Calculations on a freestanding Hf0.5Zr0.5O2 membrane with (-111) faces and 6 cation layers, derived from the monoclinic P21/c polymorph (Hf and Zr in alternate planes, bare, doped with 2 La for Hf and 1 O vacancy per 44 Å² cell, dopants in the second cation layer) with PBEsol on r2SCAN+rVV10 geometries (remark: not checked against measurements; includes a move of the O vacancy to the surface) yield a La doping energy ΔE with uptake of La2O3 (hexagonal) and release of HfO2 (monoclinic) of 0.528 eV per La and an E_vac offset change vs. undoped film (dopant-side face − far face) of -0.07 eV.
Calculations on an unsupported 6-cation-layer HfO2 (101) slab cleaved from the tetragonal P42/nmc phase (indexed with a = 3.6 Å, b = 3.6 Å, c = 5.2 Å, clean slab, 2 Hf replaced by La in the middle layers, with 1 O vacancy, per 45 Å² cell) with LDA on r2SCAN+rVV10 geometries (remark: not checked against measurements; includes the doped film's leaving its phase) yield a La doping energy ΔE with uptake of La2O3 (hexagonal) and release of HfO2 (monoclinic) of -0.481 eV per La and a size of the change in the vacuum-level discontinuity caused by doping of 0.43 eV.